Simulation summary

We ran r2SCAN+rVV10 on Cs$_{3}$InP$_{2}$ in Ibam, No. 72 and found that its density is 4.30 g/cm³, its energy above competing phases is -8 meV/atom and its cohesive energy is 2.55 eV/atom.

We ran r2SCAN+D4 on ordered BiBr$_{0.5}$Cl$_{2.5}$ in C2/m, No. 12 and found that its density is 4.50 g/cm³.